DFT results

pristine α-Al2O3(0001), Mo atom (in F4Mo; bonded to 4 F, and to 3 O of the surface) of reacted MoF6 (split into F4Mo (on Al and O) and 2 × F (on Al)), adsorbed at an areal density of 0.73/nm²
functional: r2SCAN+rVV10
remark: other products may be lower
min. Mo-F bond distance: 1.82 angstrom
maximum Mo–F bond length: 2.18 angstrom
shortest Mo(adsorbate)–O(surface) bond length: 1.83 angstrom
longest Mo–O bond length to the surface: 2.14 angstrom
perpendicular height above the outermost heavy atom of the adsorbate-free substrate: 1.5 angstrom

uncovered (111) face of copper, Mo atom (bonded to 6 F) of intact adsorbed MoF6, adsorbed at an areal density of 1.14/nm²
functional: r2SCAN+rVV10
min. Mo-F bond distance: 1.83 angstrom
maximum Mo–F bond length: 1.98 angstrom
perpendicular height above the outermost heavy atom of the adsorbate-free substrate: 3.4 angstrom

clean TiN(100), Mo atom (bonded to 6 F, and to N of the surface) of intact adsorbed MoF6, adsorbed at an areal density of 0.86/nm²
functional: r2SCAN+rVV10
min. Mo-F bond distance: 1.90 angstrom
maximum Mo–F bond length: 2.11 angstrom
adsorbate–surface Mo–N bond length: 2.11 angstrom
perpendicular height above the outermost heavy atom of the adsorbate-free substrate: 2.1 angstrom

half-monolayer (2×1) phase of O in triply coordinated sites on Mo(110), Mo atom (bonded to 6 F) of intact adsorbed MoF6, adsorbed at an areal density of 0.89/nm²
functional: r2SCAN+rVV10
remark: partly dissociated, with a bond stretched by over 18%; at best metastable, as a reacted form is lower; a bond of the surface opens
min. Mo-F bond distance: 1.83 angstrom
maximum Mo–F bond length: 2.18 angstrom
perpendicular height above the outermost heavy atom of the adsorbate-free substrate: 2.3 angstrom

clean C54-TiSi2(001), Mo atom (in F4Mo; bonded to 4 F, and to 2 Si of the surface) of reacted MoF6 (split into F4Mo (on Si and Ti) and 2 × F (on Ti)), adsorbed at an areal density of 0.64/nm²
functional: r2SCAN+rVV10
remark: the thin slab distorts; the surface is metastable, as it has a lower form; other products may be lower
min. Mo-F bond distance: 1.89 angstrom
maximum Mo–F bond length: 2.07 angstrom
shortest Mo(adsorbate)–Si(surface) bond length: 2.49 angstrom
longest Mo–Si bond length to the surface: 2.50 angstrom
perpendicular height above the outermost heavy atom of the adsorbate-free substrate: 1.9 angstrom

clean RuAl(110), Mo atom (in F5Mo; bonded to 5 F, and to Ru of the surface) of reacted MoF6 (split into F5Mo (on Al and Ru) and F (on Al and Ru)), adsorbed at an areal density of 1.00/nm²
functional: r2SCAN+rVV10
remark: other products may be lower
min. Mo-F bond distance: 1.84 angstrom
maximum Mo–F bond length: 2.20 angstrom
adsorbate–surface Mo–Ru bond length: 2.23 angstrom
perpendicular height above the outermost heavy atom of the adsorbate-free substrate: 2.0 angstrom

β-Si3N4(0001) surface with 6.0 NH2 and 6.0 NH groups per nm², Mo atom (in F5Mo; bonded to 5 F, and to N of the surface) of the adsorbed product of the step N-H* + MoF6 → N-MoF5* + HF, adsorbed at an areal density of 0.67/nm²
functional: r2SCAN+rVV10
remark: the product may have lower forms
min. Mo-F bond distance: 1.88 angstrom
maximum Mo–F bond length: 1.91 angstrom
adsorbate–surface Mo–N bond length: 1.77 angstrom
perpendicular height above the outermost heavy atom of the adsorbate-free substrate: 1.7 angstrom